Simulation summary

1. anti-Ruddlesden-Popper Bi2Ba4O, (001) surface: r2SCAN+rVV10 IP 3.07 eV
2. chalcopyrite MgGeP2, (110) surface: DFT (r2SCAN) IP 5.67 eV